First-principles data

crystal, case, functional, remark, result
a free-standing (210) film of 5 cation layers cut from antipolar orthorhombic (Pbca) HfO2, "indexed on a 10.0 × 5.2 × 5.0 Å cell, bare", r²SCAN+rVV10, not checked against measurements, surface formation energy (mean of both faces) 2.18 J/m^2; E − E(bulk monoclinic P21/c) 1012.2 meV per cation; energy of the parent bulk crystal relative to the bulk monoclinic (P21/c) phase 24.0 meV per cation; abs. face-to-face vacuum-level offset 0.09 eV
a free-standing (101) film of 8 cation layers cut from polar orthorhombic (Pca21) Hf0.5Zr0.5O2, "polar axis c, Hf and Zr in alternate planes, with 1 × (Cl⁻ added on the positive face and H⁺ added on the negative face) per 37 Å² cell", HSE06 on r²SCAN+rVV10 geometries, not checked against measurements, "surface formation energy (mean of both faces, relative to the crystal and free HCl at 0 K) 1.08 J/m^2; energy with respect to the bulk monoclinic (P21/c) phase and isolated HCl at 0 K 377.3 meV per cation; energy of the parent bulk crystal relative to the bulk monoclinic (P21/c) phase 66.5 meV per cation; HCl uptake energy of the bare film, normalised to the number of charge pairs placed on its faces (negative if favourable) -3.277 eV"
a free-standing (010) film of 8 cation layers cut from polar orthorhombic (Pca21) ZrO2, "polar axis c, bare", HSE06 on r²SCAN+rVV10 geometries, not checked against measurements, surface formation energy (mean of both faces) 1.75 J/m^2; E − E(bulk monoclinic P21/c) 428.1 meV per cation; energy of the parent bulk crystal relative to the bulk monoclinic (P21/c) phase 62.7 meV per cation; abs. face-to-face vacuum-level offset 0.00 eV